SiC (space group P-6m2, #187) by non-SCC DFTB (tight binding) => structural energy difference relative to the R3m form 1313 meV per atom